Computed values

crystal & symmetry & functional & result \\
\hline
Ta14Nb8HgBi4 & P4/mmm & DFT-r2SCAN & density ρ 12.51 g cm⁻³; E$_{coh}$ per atom 6.39 eV atom⁻¹; Fermi-level density of states 0.967 per eV per atom \\
HfTi4Ni15 & P4/m & DFT-r2SCAN & density ρ 8.92 g cm⁻³; energy above the lowest-energy combination of other phases 24 meV/atom; E$_{coh}$ per atom 5.19 eV atom⁻¹; Fermi-level density of states 0.17 per eV per atom \\
LiMgInTeO$_6$ & Pna2$_1$ & r2SCAN+rVV10 & density ρ 5.39 g cm⁻³; energy above the lowest-energy combination of other phases 57 meV/atom; E$_{coh}$ per atom 4.50 eV atom⁻¹ \\
Ir$_3$Pt$_{19}$Cu$_2$Si$_{12}$ & P$\bar{4}$2m & DFT-r2SCAN & density ρ 14.46 g cm⁻³; energy above the lowest-energy combination of other phases 16 meV/atom; E$_{coh}$ per atom 6.08 eV atom⁻¹; Fermi-level density of states 0.27 per eV per atom \\